DFT results

With r²SCAN, we obtain for the Fe_Sn defect in tetragonal rutile tin dioxide (q = -1, 5 unpaired spins) a Fe off-centering distance d_off of 0.00 Å.